Calculated properties

wet-etch step in which aqueous F⁻ breaks the Si-N bond of the SiCN cluster model SiF3-NHCH3, associative pathway, 3 additional explicit waters, etchant concentration 1 mol/L; PBE0-D3(BJ)/SMD//B3LYP-D4 (remark: this method missed its lab check; the change with temperature is unreliable; ωB97M-V's Si-N barriers are far below those from measured etch rates); log10 of the pseudo-first-order Eyring rate constant per bond in s⁻¹ at 80 °C and 1 mol/L etchant 6.2
Pca21 Hf0.5Zr0.5O2 with N replacing 3.12% of the anions and F replacing 3.12% of the anions, cell and ions relaxed to zero stress, single Hf16Zr16O60N2F2 SQS cell; r²SCAN+rVV10; mean Bader charge on Hf atoms 2.72 e; mean Bader charge on Zr atoms 2.68 e; mean Bader charge on O atoms -1.36 e; mean Bader charge on N atoms -1.71 e; mean Bader charge on F atoms -0.82 e
polar orthorhombic ZrO2 (space group Pca2_1) with 3.12% of the cations replaced by Y and 1.56% of the anions replaced by Cl, zero stress, single Zr31YO63Cl SQS cell, homogeneous polarization switching with polar and spacer layers interchanged; DFT-PBEsol (remark: not checked against measurements); end-point energy difference of the switching path (final minus initial) at fixed dopant arrangement 26.2 meV per formula unit; half of the polarisation reversal 2P_s along the c-axis 50.4 μC/cm2
amorphous ternary oxide containing indium and gallium in a mole ratio of 1 to 1, Ga atom (bonded to 5 O; 3.01 Å from the defect) at an O vacancy holding two H (charge 0; as two H on metals; the missing O was bonded to 2 In and 1 Ga; nearest metals Ga at 1.7 Å, In at 2.2 Å, In at 2.2 Å, In at 3.6 Å and Ga at 3.7 Å); LAK on r²SCAN geometries (remark: such values missed their lab check; a learned potential made the glass); quadrupole interaction constant C_Q of the ⁷¹Ga nucleus 9.3 MHz
bond scission in Si3H8* to give SiH3SiH2* and SiH3* on Si-terminated NbSi2(10-12) with a pre-existing I adlayer of 5.2 atoms per nm², in-plane cell area 1.53 nm²; RPBE//rev-vdW-DF2 (remark: not checked against measurements; an adsorbed state may be short-lived; the layer rearranges into a higher form than its reference, and a lower one may exist); ΔE of reaction with adsorbates at infinite separation -0.78 eV
amorphous phase of InGaZnO4 (3 K/ps quench), O atom (bonded to 3 In and 1 Ga; to 2 In and 1 Ga without the defect; 2.58 Å from the defect) at an O vacancy with one H 4.4 Å away (charge +1; as H on metal; the missing O was bonded to 2 Ga and 1 Zn; the metals nearest to the vacant site are Ga at 1.8 Å, Ga at 2.0 Å, Zn at 2.7 Å, Zn at 2.9 Å and Zn at 3.2 Å); HSE06 on r²SCAN geometries (remark: such values missed their lab check; a learned potential made the glass); oxygen-17 quadrupolar coupling C_Q 3.48 MHz
WO3 in the amorphous state, one He atom, transition state with closest guest–host pair He···O at 3.64 Å, in one cell's bottleneck centred 3.65 Å from the nearest atom of the glass without the guest; r²SCAN+rVV10 (remark: a learned potential made the glass; its cells are open ones, with large voids; the top is approximate, as no saddle converged); net atomic charge on He (Bader) 0.00 e; largest single-atom displacement of the glass network 0.03 Å; E_strain (glass) 0.00 eV
second transition state in the aqueous oxidation of the Si-Ge bond of SiH(OH)2-GeH3 (a cluster model of SiGe) by H2O2 with F⁻, 3 further explicit waters, etchant at 1 mol/L, its parts already together, multistep oxidation; at this point: Si-Ge breaks; B3LYP-D4/C-PCM; length of the Si–Ge bond to the leaving group 3.133 Å; magnitude of the unstable-mode frequency 83 cm⁻¹
gaseous TaOF2, name: difluorooxotantalum; binary-encounter-Bethe (BEB) theory on G0W0 levels//ωB97X-D3(BJ) (remark: not checked against measurements); total electron ionization cross section at 10 eV 0.0462 Å²; total electron ionization cross section at 12 eV 0.210 Å²; total electron ionization cross section at 15 eV 0.765 Å²; total electron ionization cross section at 20 eV 2.28 Å²; total electron ionization cross section at 30 eV 4.69 Å²; total electron ionization cross section at 50 eV 6.99 Å²
reaction TaCp(CO)4* → TaCp(CO)3* + CO* on N-terminated ε-TaN(10-11); r²SCAN+rVV10//rev-vdW-DF2 (remark: the same calculation in rev-vdW-DF2 missed its lab check); activation energy from the adsorbed reactant 0.60 eV; transition-state energy relative to the gas-phase reactant -3.79 eV
a 6-layer stack of BN in Ab Bc Ab Ca Bc Ca stacking, sites lettered from the bottom, anions in capitals; r²SCAN+rVV10 (remark: not checked against measurements); highest valence-band energy minus the top-side vacuum energy, at 0.95 of the way from the Γ point to the K point -6.019 eV; contribution of layer 1 from the bottom to the valence band maximum 0.00 %; contribution of layer 2 from the bottom to the valence band maximum 0.00 %; contribution of layer 3 from the bottom to the valence band maximum 0.00 %; contribution of layer 4 from the bottom to the valence band maximum 7 %; contribution of layer 5 from the bottom to the valence band maximum 79 %
reaction Co(iPr-dad)2* → Co(iPr-dad)* + iPr-dad* on Co/Si-terminated CoSi(100) precovered with 5.1 Cl per nm², 1.56 nm² cell, iPr-dad: 1,4-diisopropyl-1,4-diazabutadiene; harmonic transition-state theory on RPBE//rev-vdW-DF2 (remark: the barrier may be far too high, as the path may not begin at the reactant's lowest pose; the surface itself rearranges; the layer rearranges into a higher form than its reference, and a lower one may exist; a lower path may have been missed; DFT didn't follow the whole path; may be too fast, as any rise to the separated fragments isn't counted; the reactant is unbound in this method, so this means little); log10 of the rate constant of the forward reaction in s⁻¹ at 200 °C -23.7; log10 of the rate constant of the forward reaction in s⁻¹ at 300 °C -17.5; log10 of the rate constant of the forward reaction in s⁻¹ at 400 °C -13.1
outward diffusion of S at the Si-terminated IrSi(011) surface, axes b < a < c, 1.3 S atoms/nm², from its most stable site up to 2.15 Å deep to that on the surface; RPBE on rescaled rev-vdW-DF2 geometries (remark: not checked against measurements; metastable, as a structure with a displaced host atom lies over 1 eV lower; a whole plane shifted sideways, so it may depend on the slab's size; a lower route may have been missed; the saddle leads to a state with a displaced host atom); overall electronic energy barrier (w/o ZPVE) 0.48 eV
amorphous SiO2 with 4.1 OH per nm², band of the bend of OH bonded to Si (the highest in wavenumber of 3 such; one mode per cell) at the reacting site before the step O-H* + Si(nPr)(OMe)3 → O-Si(OMe)3* + C3H8, 1.5 nm² cell; r²SCAN+rVV10 (remark: such values missed their lab check in r2SCAN+rVV10; one small patch, and a learned potential made the glass); harmonic frequency ω 1142 cm⁻¹; ω_harm (D in place of H) 856 cm⁻¹
amorphous In-Ga-Zn oxide (In:Ga:Zn = 1:4:1), Ga atom (bonded to 4 O; 2.61 Å from the defect) at an O vacancy (charge +2; the missing O was bonded to 2 Ga and 1 Zn; nearest metals Zn at 2.0 Å, Ga at 2.3 Å, Ga at 2.6 Å, In at 3.0 Å and Ga at 3.7 Å); LAK on r²SCAN geometries (remark: such values missed their lab check; a learned potential made the glass; includes a lasting rearrangement of the glass); quadrupole interaction constant C_Q of the ⁷¹Ga nucleus 23.4 MHz
wurtzite aluminium nitride, S at the N position complexed with Ti at the Al position, charge +1, spin 1/2, about Cs symmetry, nucleus: Ti with 4 N at 1.91 to 2.38 Å and 1 S at 2.36 Å, part of the defect and with the most spin; r²SCAN on HSE06 geometries; spin-up minus spin-down electron count in the atom's Voronoi cell 0.806 electrons
O vacancy near the interfaces of HfO2 over SiO2 on Si(110), in a-SiO2, 1.2 Å from the Si(110)/SiO2 interface (top Si face, interface 1), site bonded to 2 Si; HISS (remark: one site in one model; a metastable level in HSE06; not converged with the cell's size; the same calculation in HSE06 missed its lab check); thermodynamic transition level ε(+2/+1) relative to the Si valence band maximum 0.27 eV
reaction Rh(C2H4)2(acac)* → Rh(C2H4)(acac)* + C2H4* on Rh(111) precovered with 23.5 B per nm², 1.57 nm² cell, acac: acetylacetonate; harmonic transition-state theory on rev-vdW-DF2 (remark: this method missed its lab check on clean surfaces' barriers; the layer has a lower arrangement that the search missed; the surface itself rearranges; the search may have missed a lower arrangement of the layer; may be too fast, as any rise to the separated fragments isn't counted); log10 of the reaction probability per gas-surface collision at 300 °C 0.0
2H-molybdenum(IV) selenide, Rh at the Mo position; DFT-HSE06 (remark: a charge may not be stable; a further charge may be stable); lower end of the stable charge-state range -1 e
amorphous ternary oxide containing indium and zinc in a mole ratio of 1 to 1, Zn atom (bonded to 4 O at 1.95 to 2.09 Å), defect-free quenched configuration #6; LAK on r²SCAN geometries (remark: such values missed their lab check; a learned potential made the glass; the sign means little, as η is near 1); zinc-67 quadrupolar coupling C_Q 22.1 MHz
beta-gallium sesquioxide in No. 12, Fe at the Ga position complexed with S at the O position, charge 0, spin 5/2, on the O site with 3 Ga at a mean 1.91 Å and the Ga site with 6 O at a mean 2.00 Å, about C1 symmetry, nucleus: O with 3 Ga at 1.86 to 2.10 Å and 1 Fe at 2.01 Å, 2.01 Å from the atom with the most spin; DD-PBE0 on HSE06 geometries; ¹⁷O Fermi contact term -9.26 MHz; ¹⁷O dipolar hyperfine coupling T (A∥ = a_iso + 2T) -2.61 MHz; eQV_zz/h at the ¹⁷O nucleus -2.59 MHz; spin-up minus spin-down electron count in the atom's Voronoi cell 0.093 electrons
gaseous Mg(tBu)2, name: bis(tert-butyl)magnesium; ωB97M-V//ωB97X-D3(BJ) (remark: not checked against measurements); vertical IE 7.30 eV; adiabatic ionisation potential (AIP) 6.85 eV; AEA 0.32 eV; vertical electron detachment energy of the anion 0.70 eV
bare rutile SnO2(110), ordered monolayer of the carboxylic acid C12H25NO2 (R-COOH → RCOO* + H*, R = 11-aminoundecyl, H* on a surface anion); BEEF-vdW on rev-vdW-DF2 geometries (remark: this kind of calculation missed its lab check; sensitive to the slab's thickness; at one density or more, not every molecule is bonded to the surface; at one density or more, protons moved, so the layer isn't quite the equation's product); grafting density σ with minimum energy per molecule (σ = 2.33, 3.11 or 4.66) 2.33 molecules/nm²
Al(C2H5)3 on iodine-covered, Al-terminated θ-CuAl2(001) (I coverage 6.2 nm⁻²), in-plane cell area 1.46 nm²; rev-vdW-DF2 (remark: this method missed its lab check on clean surfaces); binding energy to the surface (negative if bound) -0.64 eV